First-principles data

Crystal; Space group; Method; Result
K3Mn2SnBr9; P-3m1; r2SCAN+U+rVV10; VB1–VB2 splitting in the spin channel of the VBM 1.01 eV
Bi7Ru3O18; Cm, monoclinic; DFT-r2SCAN; VB1–VB2 splitting in the spin channel of the VBM 0.15 eV
TlFeCr2O8; C2/m, monoclinic; r2SCAN+U; VB1–VB2 splitting in the spin channel of the VBM 0.00 eV
Ba3MnGe2O8; P-3m1, trigonal; r2SCAN+U; VB1–VB2 splitting in the spin channel of the VBM 0.10 eV
Sr2FeWO6; P-1, triclinic; r2SCAN+U; VB1–VB2 splitting in the spin channel of the VBM 0.00 eV
RbNaFe2Cl8; C2/m, monoclinic; r2SCAN+U+rVV10; VB1–VB2 splitting in the spin channel of the VBM 0.00 eV
Fr2LiMoI6; Fm-3m; r2SCAN+U+rVV10; VB1–VB2 splitting in the spin channel of the VBM 0.00 eV
CoGa2TeO8; Cmmm, orthorhombic; r2SCAN+U; VB1–VB2 splitting in the spin channel of the VBM 0.24 eV
BaNd2MnS5; I4/mcm, tetragonal; DFT-r2SCAN; VB1–VB2 splitting in the spin channel of the VBM 0.00 eV
Ra2MnThO6; Fm-3m, cubic; r2SCAN+U; VB1–VB2 splitting in the spin channel of the VBM 0.00 eV
C28H18Br4CoF2N2O2; C2, monoclinic; r2SCAN+rVV10; "VB1–VB2 splitting in the spin channel of the VBM 0.44 eV; depth of the opposite-spin valence-band top below the VBM 0.08 eV"
Na3Cr3SnO8; R-3m, rhombohedral; r2SCAN+U; VB1–VB2 splitting in the spin channel of the VBM 0.10 eV
SrMg2VF8; Cmmm; r2SCAN+U; VB1–VB2 splitting in the spin channel of the VBM 0.11 eV
C14H14B2CuN2O8S4; P-1, triclinic; r2SCAN+rVV10; "VB1–VB2 splitting in the spin channel of the VBM 1.09 eV; depth of the opposite-spin valence-band top below the VBM 0.91 eV"
NiCO3; Pna21, orthorhombic; r2SCAN+U; VB1–VB2 splitting in the spin channel of the VBM 0.02 eV
Tl2US3; P21/m; r2SCAN+rVV10; VB1–VB2 splitting in the spin channel of the VBM 0.00 eV
CuCrGeS4; Imma; DFT-r2SCAN; VB1–VB2 splitting in the spin channel of the VBM 0.00 eV
InMoSbO6; P42nm, tetragonal; DFT-r2SCAN; VB1–VB2 splitting in the spin channel of the VBM 0.00 eV
Cu2(PO4)(OH); P21/c, monoclinic; DFT-r2SCAN; VB1–VB2 splitting in the spin channel of the VBM 0.00 eV
BaMgMnS3; Cmcm, orthorhombic; DFT-r2SCAN; VB1–VB2 splitting in the spin channel of the VBM 0.00 eV
Na2ReBr6; R-3, rhombohedral; r2SCAN+rVV10; VB1–VB2 splitting in the spin channel of the VBM 0.12 eV
AlUTiO6; P-31c, trigonal; r2SCAN+U; VB1–VB2 splitting in the spin channel of the VBM 0.63 eV
NiWO4; P21/c, monoclinic; r2SCAN+U; VB1–VB2 splitting in the spin channel of the VBM 0.29 eV
Ag2PdCr2S6; C2/m, monoclinic; DFT-r2SCAN; VB1–VB2 splitting in the spin channel of the VBM 0.03 eV